Relaxed structures from a DFT study of amorphous Mo45N30O25; melt-quenched

They can include metastable forms, forms that only their symmetry keeps from distorting, and reference structures, such as a clean host or a free molecule. Many lattices were held, and may come from another functional. Learned potentials proposed many of the starting structures, and made any amorphous part.

A cell of the glass (63 Mo, 42 N and 35 O atoms), relaxed in PBEsol with its volume free:
140
Lattice="11.7565 0 0 0 11.7565 0 0 0 11.7565" pbc="T T T"
Mo 11.243 2.698 0.019
Mo 7.406 8.047 0.064
Mo 2.681 7.694 0.164
Mo 3.9 1.346 0.382
Mo 9.081 5.594 0.411
N 1.143 11.069 0.404
N 2.9 5.603 0.529
N 11.199 6.268 0.694
Mo 9.963 8.062 0.74
O 5.821 9.314 0.666
Mo 8.662 2.22 0.937
N 9.871 3.816 1.026
O 2.737 2.825 1.061
Mo 2.886 10.383 1.065
Mo 5.467 11.333 1.417
Mo 1.487 1.066 1.513
N 8.35 9.15 1.487
N 11.531 2.193 1.805
Mo 8.213 11.112 1.786
Mo 6.5 5.497 1.893
O 10.199 11.185 1.912
N 3.55 7.622 2.019
Mo 5.473 7.857 2.025
O 1.571 8.912 1.963
Mo 6.247 2.808 2.2
Mo 0.231 10.388 2.226
N 4.799 1.336 2.278
Mo 3.822 5.602 2.319
Mo 10.92 6.218 2.562
O 4.184 10.263 2.615
N 8.06 2.301 2.841
Mo 8.877 4.389 2.846
Mo 8.511 7.455 2.772
O 10.469 8.182 2.793
N 6.763 11.274 2.965
Mo 10.178 1.079 3.174
O 2.591 4.224 3.188
N 5.359 4.387 3.224
O 0.22 4.7 3.269
N 6.654 7.027 3.333
N 2.238 1.604 3.383
Mo 3.907 2.784 3.41
Mo 0.387 2.586 3.607
Mo 2.4 7.8 3.559
Mo 3.605 0.082 3.806
O 10.08 3.034 3.841
O 0.62 7.009 3.868
O 9.427 6.013 4.03
Mo 0.967 0.074 4.056
O 11.62 10.057 4.232
N 3.6 6.293 4.328
N 9.019 0.04 4.449
O 8.459 8.746 4.395
Mo 1.731 5.489 4.478
Mo 5.397 6.847 4.822
N 7.933 4.131 4.895
Mo 6.947 11.671 4.877
N 11.333 1.303 4.955
Mo 8.439 2.109 5.004
Mo 5.998 3.545 4.965
O 2.673 8.94 5.002
O 4.983 11.072 5.052
O 1.267 3.522 5.21
Mo 10.321 8.938 5.163
N 2.557 0.016 5.531
N 6.424 1.658 5.478
N 3.931 3.144 5.476
N 5.692 8.484 5.677
O 7.198 6.427 5.812
Mo 9.098 5.355 5.931
Mo 2.397 1.946 5.969
Mo 9.236 10.923 6.149
N 10.471 3.976 6.227
O 9.477 7.379 6.235
N 0.162 8.3 6.298
Mo 7.678 8.392 6.346
N 1.907 5.746 6.455
N 7.368 10.452 6.497
Mo 3.728 4.662 6.822
Mo 2.128 9.052 6.828
Mo 5.192 10.021 6.799
Mo 10.65 2.095 6.863
N 5.814 4.205 6.923
Mo 0.575 4.312 6.944
O 4.612 6.54 6.931
O 8.547 2.163 7.016
Mo 4.919 2.271 7.142
O 10.43 0.085 7.386
N 0.833 2.221 7.386
O 4.903 0.205 7.568
N 1.106 10.609 7.612
Mo 2.858 11.464 7.611
Mo 6.529 6.078 7.696
Mo 0.667 7.015 7.736
Mo 11.287 9.609 7.667
N 8.518 5.359 7.792
N 2.431 7.678 8.245
Mo 10.123 4.281 8.324
Mo 7.317 9.806 8.428
Mo 2.407 2.604 8.498
Mo 4.277 7.836 8.519
N 7.655 7.805 8.456
O 9.479 10.127 8.637
O 0.104 5.261 8.789
O 5.354 9.548 8.803
Mo 5.257 4.103 8.932
O 3.161 4.486 8.922
N 11.088 8.002 8.912
O 7.754 0.108 9.022
O 5.849 2.105 9.003
Mo 7.927 2.13 8.989
N 10.075 2.474 8.999
O 5.127 6.141 9.298
Mo 9.785 0.474 9.388
Mo 4.424 0.67 9.543
N 3.157 10.727 9.515
O 7.331 4.029 9.552
Mo 8.166 6.175 9.659
O 0.014 0.094 9.885
Mo 9.387 8.476 9.871
N 3.071 1.962 10.321
O 9.809 5.043 10.267
Mo 1.978 0.243 10.422
Mo 11.142 6.589 10.532
O 7.698 9.618 10.507
N 4.17 7.981 10.649
O 0.909 3.566 10.903
O 1.151 7.44 10.909
Mo 4.318 9.981 10.96
N 7.39 2.044 11.134
Mo 2.913 3.994 11.096
N 4.868 4.031 11.061
N 5.557 11.713 11.129
Mo 7.613 0.101 11.209
N 10.356 9.591 11.194
N 9.947 1.204 11.348
N 7.068 6.044 11.434
Mo 4.845 6.138 11.487
Mo 6.72 3.89 11.619
Mo 10.966 11.256 11.674

A cell of the glass (63 Mo, 42 N and 35 O atoms), relaxed in PBEsol with its volume free:
140
Lattice="11.9502 0 0 0 11.9502 0 0 0 11.9502" pbc="T T T"
N 3.084 9.194 0.123
Mo 5.169 9.177 0.065
O 7.012 8.354 0.161
O 6.123 3.533 0.336
Mo 10.349 9.756 0.339
O 1.924 4.968 0.733
N 9.573 7.862 0.714
N 8.432 10.459 0.749
N 0.278 2.25 0.769
Mo 6.581 11.228 0.897
Mo 9.588 5.873 1.03
Mo 0.741 0.463 1.163
Mo 10.005 3.056 1.153
N 0.217 9.132 1.175
Mo 6.648 4.866 1.44
Mo 0.001 4.82 1.65
O 4.784 5.503 1.605
N 2.555 11.639 1.739
O 9.378 1.128 1.767
N 4.653 1.968 1.821
Mo 2.023 9.593 1.846
O 5.047 10.221 1.815
N 8.663 4.239 1.924
Mo 8.1 8.827 2.028
O 7.659 6.771 2.309
Mo 3.137 5.107 2.364
Mo 4.445 0.069 2.58
N 6.594 0.365 2.605
N 10.748 6.084 2.661
N 9.856 9.55 2.66
O 2.727 8.191 2.846
N 11.856 0.08 2.98
Mo 11.672 2.147 2.972
O 6.339 3.964 3.044
Mo 11.691 10.105 3.023
O 1.324 5.756 3.094
Mo 3.383 2.711 3.202
Mo 8.423 1.154 3.497
Mo 6.032 2.089 3.516
Mo 1.897 0.25 3.61
Mo 10.031 4.25 3.59
N 6.998 8.944 3.814
N 1.585 2.184 3.867
Mo 6.638 10.934 4.035
N 10.062 2.164 4.146
O 3.657 6.063 4.097
Mo 7.995 7.091 4.165
O 0.559 8.693 4.209
Mo 1.088 4.059 4.267
Mo 8.958 9.789 4.425
O 8.408 5.177 4.471
Mo 11.475 6.738 4.501
Mo 2.036 7.325 4.533
N 3.345 11.197 4.496
O 9.709 7.821 4.813
O 7.632 2.405 4.913
N 4.504 2.628 4.867
O 10.83 10.454 4.923
N 8.295 11.707 4.913
Mo 4.664 0.546 5.224
Mo 3.682 4.458 5.202
N 11.268 4.75 5.224
O 6.551 6.811 5.392
Mo 1.893 10.053 5.357
N 3.069 8.361 5.707
N 5.579 10.473 5.829
Mo 10.716 2.889 5.902
Mo 8.289 3.971 6.042
Mo 6.677 8.669 6.116
N 2.14 3.985 6.209
N 0.692 7.383 6.29
Mo 8.657 1.136 6.426
O 8.413 9.615 6.42
N 1.218 11.585 6.395
Mo 0.745 5.43 6.472
O 6.518 0.925 6.583
Mo 10.477 7.146 6.727
N 10.574 0.794 6.767
O 4.999 4.787 6.821
Mo 4.286 9.255 6.818
Mo 11.328 10.704 6.81
O 8.669 6.055 6.934
O 4.024 0.641 7.164
Mo 6.592 6 7.415
N 5.416 7.682 7.398
O 0.16 2.832 7.506
N 10.795 8.916 7.574
Mo 5.649 11.466 7.777
Mo 0.444 0.819 7.862
N 7.584 4.09 7.865
N 11.15 5.712 7.935
Mo 6.747 2.272 8.028
Mo 1.969 10.514 8.152
Mo 1.623 3.919 8.288
Mo 8.962 9.59 8.337
O 3.333 3.087 8.387
Mo 9.474 4.753 8.44
Mo 0.569 7.312 8.374
N 8.482 1.243 8.469
Mo 5.081 4.112 8.679
N 1.838 5.835 8.746
N 4.16 10.156 8.655
Mo 10.149 0.19 8.81
O 2.194 0.498 8.95
Mo 6.145 9.013 8.866
N 7.314 10.768 8.887
Mo 4.21 1.451 9.004
N 1.457 8.936 9.25
O 10.32 3.537 9.425
N 6.209 5.493 9.402
Mo 11.381 9.592 9.518
N 8.037 8.27 9.616
O 11.698 1.401 9.803
O 8.907 5.991 9.755
N 5.825 2.284 9.869
Mo 7.228 0.652 9.985
Mo 3.355 8.859 10.062
N 11.566 7.577 10.214
O 1.168 3.7 10.302
N 9.736 10.633 10.258
Mo 0.774 11.686 10.342
O 5.183 7.833 10.405
Mo 5.136 11.031 10.415
O 4.027 4.567 10.457
Mo 7.012 6.729 10.468
Mo 2.37 5.211 10.581
Mo 9.669 7.659 10.738
Mo 7.832 9.909 10.821
N 3.955 0.743 10.9
Mo 11.416 3.076 11.031
O 2.425 7.113 10.972
Mo 1.067 8.663 11.342
O 9.724 2.062 11.394
Mo 2.818 11.165 11.678
Mo 9.191 0.185 11.774
N 7.291 1.03 11.946
Mo 5.403 1.717 11.936
N 10.76 4.722 11.91
O 7.766 5.662 11.933
O 11.242 11.665 11.929

A cell of the glass (63 Mo, 42 N and 35 O atoms), relaxed in PBEsol with its volume free:
140
Lattice="11.8784 0 0 0 11.8784 0 0 0 11.8784" pbc="T T T"
N 6.31 0.078 0.097
Mo 5.892 9.947 0.23
Mo 10.307 1.655 0.305
Mo 11.547 6.442 0.297
O 0.762 4.953 0.427
O 8.845 0.277 0.64
O 0.428 1.457 0.74
Mo 6.275 6.853 0.726
Mo 2.112 9.973 0.738
N 3.418 2.854 0.763
Mo 4.896 4.01 0.788
O 7.401 5.135 0.85
N 3.916 5.784 0.752
N 11.666 9.743 0.781
O 4.091 10.434 0.771
N 9.908 7.268 1.107
O 4.803 8.071 1.089
N 2.398 0.086 1.179
Mo 8.194 8.752 1.379
N 7.347 2.298 1.613
Mo 8.689 3.653 1.638
Mo 2.808 7.381 1.616
Mo 10.016 10.792 1.673
O 0.735 7.201 1.828
Mo 6.844 0.386 2.002
N 6.664 10.018 2.097
N 10.053 2.205 2.193
Mo 8.645 6.151 2.312
Mo 0.916 0.373 2.43
O 5.489 3.752 2.506
O 7.056 7.4 2.593
Mo 0.618 9.179 2.563
Mo 3.484 11.124 2.623
N 5.107 0.401 2.676
O 10.18 4.687 2.731
N 2.714 9.163 2.662
O 9.498 9.205 2.9
N 11.543 10.912 3.118
N 8.609 11.806 3.189
O 1.108 2.225 3.27
N 2.945 6.502 3.389
Mo 11.248 3.096 3.513
Mo 7.784 10.135 3.639
Mo 8.834 1.812 3.784
O 5.559 5.774 3.958
N 9.097 6.727 4.195
O 0.948 8.136 4.248
Mo 2.563 1.282 4.331
N 6.849 1.978 4.335
O 0.522 4.58 4.319
Mo 5.656 3.718 4.421
N 4.043 2.567 4.493
O 10.732 1.381 4.567
Mo 9.142 4.589 4.601
Mo 1.394 6.277 4.56
Mo 7.126 6.762 4.746
Mo 2.295 9.58 4.713
N 3.501 11.335 4.688
Mo 5.289 0.713 4.785
N 6.36 10.75 4.939
Mo 3.962 6.423 5.084
Mo 0.043 11.223 5.056
O 5.51 7.886 5.222
O 7.98 8.844 5.246
O 10.69 9.601 5.238
Mo 9.907 7.989 5.471
N 8.875 2.766 5.595
N 7.514 5.095 5.642
O 11.459 6.714 5.564
N 1.14 0.952 5.682
N 4.646 4.647 5.916
Mo 10.973 4.863 5.924
N 3.357 8.272 5.872
Mo 4.715 9.894 5.852
O 2.262 5.992 6.225
Mo 7.016 2.123 6.369
N 1.133 9.986 6.397
O 8.269 0.351 6.494
Mo 4.353 2.766 6.557
O 11.471 3.08 6.579
Mo 2.506 11.576 6.555
Mo 10.098 1.547 6.706
O 10.821 11.602 6.726
Mo 7.103 10.341 6.851
Mo 6.255 4.751 7.14
Mo 5.937 7.521 7.216
Mo 1.112 2.122 7.32
N 9.535 7.739 7.25
Mo 4.983 0.355 7.457
Mo 2.555 9.096 7.541
N 3.159 1.343 7.64
O 10.322 5.19 7.715
O 1.954 3.973 8.002
N 7.303 6.271 8.015
Mo 2.825 5.841 8.137
N 4.765 6.025 8.117
Mo 0.312 10.956 8.116
N 7.621 3.078 8.17
N 7.097 8.82 8.253
Mo 7.97 0.887 8.467
O 4.279 3.478 8.515
O 1.819 7.518 8.543
N 6.393 11.349 8.515
N 9.927 1.87 8.573
Mo 9.04 6.318 8.562
O 11.274 9.226 8.649
Mo 9.22 9 8.742
Mo 5.178 9.734 8.747
O 8.887 10.95 8.839
Mo 6.004 2.592 9.126
Mo 2.649 11.689 9.157
Mo 2.746 2.503 9.357
Mo 11.844 1.744 9.518
N 11.213 11.716 9.69
Mo 1.016 8.932 9.775
Mo 8.863 2.968 9.877
Mo 4.79 4.875 9.914
O 8.73 4.888 10.09
N 2.858 5.668 10.102
N 9.097 7.59 10.12
Mo 5.466 0.148 10.225
N 3.765 1.027 10.458
N 1.234 2.977 10.528
Mo 7.022 8.316 10.531
O 5.881 6.37 10.612
N 5.024 8.816 10.552
O 1.779 10.585 10.691
O 10.655 2.964 10.766
N 11.747 7.574 10.766
Mo 9.427 11.354 10.755
N 5.849 3.383 11.082
Mo 3.976 7.153 11.116
N 8.201 9.753 11.4
Mo 7.239 1.898 11.498
Mo 2.449 4.324 11.544
O 2.342 8.286 11.469
Mo 10.231 8.895 11.466
Mo 8.778 6.246 11.605
Mo 11.876 11.467 11.555
Mo 2.269 1.675 11.689
